DFT results

La3NpO4Cl4 (space group P4mm) was studied in r2SCAN+U, where its Np atomic magnetic moment μ(Np) equals 3.42 μ_B.

CsRb2NpF8 (space group I-4m2) was studied in r2SCAN, where its Np atomic magnetic moment μ(Np) equals 1.80 μ_B.